Compound; Space group; Functional; Modulus of rigidity (G) [GPa]; Tensile modulus [GPa]; ν; Theoretical density [g/cc]; Bulk modulus −V(∂P/∂V) [GPa]; A_U
NH4Y(SO4)2·H2O; P21/c; DFT (r2SCAN); 19.1; 49.9; 0.31; 2.76; 39.5; 1.3